Computed values

Task: estimate the the RPA on parting layers (on PBEsol's orbitals, with r2SCAN+rVV10's spacing and relaxation) result for PbSnS2 (space group P21/m).
Answer: exfoliation energy by the RPA 29.7 meV/Å²

Q: What does r2SCAN+rVV10 give for a (10-10)-oriented surface of MgAu2Ga (space group P63/mmc)?
A: The work function is 4.19 eV.

Task: estimate the a search for surface states (r2SCAN+rVV10) result for Mg2GaSbN4 (space group Pc).
Answer: theoretical part of the gap that surface states fill 0.34 eV, theoretical reach of filled surface states into the gap 0.32 eV and theoretical reach of empty surface states into the gap 0.02 eV

Q: What does r2SCAN+U give for Cu8CoMn7O16 (space group P-1)?
A: The density is 5.46 g/cm³, the energy above competing phases is 12 meV/atom and the states at Fermi level is 0.19 per eV per atom.

Q: What does r2SCAN give for a (211)-oriented surface of Ba2Au3Pb5 (space group Ibam) (remark: perhaps lowered by a distortion)?
A: The surface energy is 0.47 J/m2.

Task: estimate the HSE06 result for Bi2O2(SO3) (space group P1).
Answer: formation energy -1.17 eV/atom

Q: What does r2SCAN give for the neutral N vacancy in CsMoN2 (space group Pbcm) (N-rich regime)?
A: The formation energy is 2.74 eV.

Task: estimate the r2SCAN result for a (010)-oriented surface of Cs12Hg11ZnSb12Se36 (space group Cm).
Answer: surface energy 0.19 J/m2

Q: What does r2SCAN give for Y4GaTe3 (space group Cmmm)?
A: The density is 5.82 g/cm³, the energy above competing phases is 11 meV/atom, the cohesive energy is 4.67 eV/atom and the states at Fermi level is 0.33 per eV per atom.

Q: What does r2SCAN give for a (20-21)-oriented surface of TiS (space group P63/mmc)?
A: The surface energy is 1.24 J/m2.

Task: estimate the HSE06 result for La2Ti3O9 (space group C2/m).
Answer: theoretical band gap with spin-orbit coupling 3.55 eV

Q: What does PBE0 give for Zr7Mo(P2O7)8 (space group P-1)?
A: The density is 2.95 g/cm³ and the energy above competing phases is 8 meV/atom.

Q: What does r2SCAN give for NdZnGa3 (space group I4mm) (remark: 4f moments left out)?
A: The net magnetic moment is 0.00 μB/atom.

Task: estimate the r2SCAN result for a (001)-oriented surface of BiAuO2 (space group P21/m).
Answer: adsorption energy of H2O -0.44 eV

Q: What does HSE06 give for LaP5 (space group P21/m)?
A: The theoretical band gap is 0.62 eV.

Q: What does r2SCAN+rVV10 give for ScTe2 (space group Immm)?
A: The formation energy is -1.14 eV/atom.

Q: What does r2SCAN give for Ni2TiSi (space group Fm-3m)?
A: The bulk modulus is 208 GPa.

Task: estimate the r2SCAN+rVV10 result for Rb3Ta(O2)4 (space group I-42m).
Answer: density 4.82 g/cm³, energy above competing phases 95 meV/atom and cohesive energy 4.42 eV/atom

Q: What does r2SCANh give for La7Ti8VSb8O48 (space group P312) (remark: the magnetic order is undecided)?
A: The largest atomic moment is 1.71 μB and the magnetisation is 0.02 T.

Q: What does HSE06, as a correction to r2SCAN+rVV10 give for a (111)-oriented surface of K3BiTe3 (space group P213)?
A: The ionisation energy by HSE06 is 4.20 eV and the electron affinity by HSE06 is 2.06 eV.

Task: estimate the r2SCAN result for Zn3CrN4 (space group Pmn21).
Answer: theoretical least direct gap 1.71 eV

Q: What does r2SCAN give for thortveitite (Sc2Si2O7) (space group C2/m)?
A: The net magnetic moment is 0.00 μB/atom.

Q: What does r2SCAN, against HSE06's band edges give for interstitial N in wurtzstannite Cu2HgGeS4?
A: The defect's donor level, below the conduction-band bottom is 0.75 eV, the defect's acceptor level, above the valence-band top is 1.12 eV and the defect's deepest level, from the nearer band edge is 0.44 eV.

Q: What does DD-RSH-CAM with spin-orbit coupling give for ScSbS3 (space group P21/m)?
A: The theoretical band gap is 1.50 eV.